{"formula": "TlGaSSe", "case": "Cd_Tl in a sheet, 11.1% Cd", "xc": "DFT-PBE", "remark": "doubtful", "vacuum work function [eV]": 5.46}
{"formula": "AuGa", "case": "(001) film, about 10 Å thick, with Sn for the outermost Ga", "xc": "DFT-PBE", "remark": "doubtful", "vacuum work function [eV]": 4.18}